hexagonal Be3OsV3 (P6mm) / r²SCAN / magnetization M 0.24 μB/atom